DFT results

| formula | symmetry | system | theory | electronic density of states near the Fermi level (within about 0.4 eV) [states/eV per atom] |
|---|---|---|---|---|
| MgRhCu2 | P4/mmm | neutral interstitial nitrogen, simulation box of 32 atoms | r²SCAN+D3(BJ) | 0.381 |